Simulation summary

Sr2Sc3InO8 (Cm, No. 8); BLYP (remark: doubtful: it includes the strain energy of another functional's geometry); mixing enthalpy with respect to Cmcm SrSc2O4 and Cmcm SrIn2O4: 9.224 meV/atom